Calculated properties

amorphous TiPbOx (Ti:Pb = 85:15) / r2SCAN+rVV10 (remark: a learned potential made the glass) / density: 4.845 g/cm³ / Young's modulus: 98.8 GPa / mean coordination of the cations: 5.79 / mean bond length: 2.058 Å / formation energy: -3.10 eV/atom
amorphous BN (atomic ratio B:N = 60:40, ρ = 2.518 g/cm³) / r2SCAN with HSE06's shift (remark: a learned potential made the glass; this method failed a lab check: refractive index) / refractive index at 633 nm: 2.533
amorphous SiBOx (Si:B = 62:38) / r2SCAN+rVV10 (remark: a learned potential made the glass) / density: 2.091 g/cm³ / Young's modulus: 46.2 GPa / mean coordination of the cations: 3.61 / mean bond length: 1.539 Å / formation energy: -2.82 eV/atom
amorphous GeSbSe (atomic ratio Ge:Sb:Se = 10:40:50) / r2SCAN with HSE06's shift (remark: a learned potential made the glass) / refractive index at 1550 nm: 3.640
amorphous Si-La-O-N (cation ratio Si:La = 72:28, N/(N+O) = 0.35) / r2SCAN with HSE06's shift (remark: a learned potential made the glass) / refractive index at 633 nm: 1.874
amorphous BSiGeOx (B:Si:Ge = 44:39:17) / r²SCAN (remark: a learned potential made the glass) / static dielectric constant: 3.86
amorphous Co40Fe35Nb17B8 / r²SCAN (remark: a learned potential made the glass) / density: 8.232 g/cm³ / mean coordination: 12.3 / mean bond length: 2.579 Å / formation energy: 0.0642 eV/atom
amorphous Si-O-N (N/(N+O) = 0.86) / r²SCAN (remark: a learned potential made the glass) / static dielectric constant: 8.15
amorphous TiBiOx (Ti:Bi = 74:26) / r2SCAN with HSE06's shift (remark: a learned potential made the glass) / calculated Tauc gap: 3.67 eV / refractive index at 633 nm: 2.424
amorphous Si-Ca-O-N (cation ratio Si:Ca = 86:14, N/(N+O) = 0.25) / r²SCAN (remark: a learned potential made the glass) / static dielectric constant: 6.16
amorphous Si-Al-Ca-O-N (cation ratio Si:Al:Ca = 66:24:10, N/(N+O) = 0.35) / r2SCAN with HSE06's shift (remark: a learned potential made the glass) / calculated Tauc gap: 5.35 eV / refractive index at 633 nm: 1.720
amorphous Si14In7Se79 / r2SCAN+rVV10 (remark: a learned potential made the glass) / density: 4.062 g/cm³ / Young's modulus: 13.9 GPa / mean coordination: 2.51 / mean bond length: 2.398 Å / formation energy: -0.216 eV/atom
amorphous hafnium silicon titanium oxide (Si/(Hf+Si+Ti) = 0.3, Ti/(Hf+Si+Ti) = 0.06) / r2SCAN with HSE06's shift (remark: a learned potential made the glass) / calculated Tauc gap: 4.52 eV / refractive index at 633 nm: 1.902
amorphous Ge–Te–Se (46 at.% Ge, 5 at.% Te and 49 at.% Se) / r2SCAN+rVV10 (remark: a learned potential made the glass) / density: 4.782 g/cm³ / Young's modulus: 27.1 GPa / mean coordination: 2.88 / mean bond length: 2.498 Å / formation energy: -0.128 eV/atom
amorphous SiBGeOx (Si:B:Ge = 61:27:12) / r2SCAN with HSE06's shift (remark: a learned potential made the glass) / calculated Tauc gap: 6.61 eV / refractive index at 633 nm: 1.487
amorphous SiLaHfOx (Si:La:Hf = 37:36:27) / r2SCAN+rVV10 (remark: a learned potential made the glass) / density: 5.762 g/cm³ / Young's modulus: 87.2 GPa / mean coordination of the cations: 5.68 / mean bond length: 2.162 Å / formation energy: -3.48 eV/atom
amorphous Ge25As9S52.8Te13.2 / a learned potential / density: 3.220 g/cm³ / number density: 33.05 atoms/nm³ / mean coordination: 2.604
amorphous Hf71Zr20Y9 oxide / r²SCAN (remark: a learned potential made the glass) / static dielectric constant: 19.3
amorphous Ca–Zr–Mg (67 at.% Ca, 20 at.% Zr and 13 at.% Mg) / r²SCAN (remark: a learned potential made the glass) / density: 2.192 g/cm³ / mean coordination: 12.2 / mean bond length: 3.701 Å / formation energy: 0.133 eV/atom
amorphous Si-Al-O-N (cation ratio Si:Al = 80:20, N/(N+O) = 0.2) / r²SCAN (remark: a learned potential made the glass) / formation energy: -2.491 eV/atom
amorphous Si50B22Y18Al10 oxide / r2SCAN+rVV10 (remark: a learned potential made the glass) / density: 2.823 g/cm³ / Young's modulus: 63.4 GPa / mean coordination of the cations: 4.24 / mean bond length: 1.795 Å / formation energy: -3.05 eV/atom
amorphous GaGeInZnOx (Ga:Ge:In:Zn = 29:29:29:13) / r2SCAN with HSE06's shift (remark: a learned potential made the glass) / calculated Tauc gap: 2.88 eV / refractive index at 633 nm: 1.910
amorphous ZnWGeOx (Zn:W:Ge = 65:20:15) / r2SCAN with HSE06's shift (remark: a learned potential made the glass) / calculated Tauc gap: 3.81 eV / refractive index at 633 nm: 1.923
amorphous Ge–Te–Se (25 at.% Ge, 36 at.% Te and 39 at.% Se) / r²SCAN (remark: a learned potential made the glass) / static dielectric constant: 13.7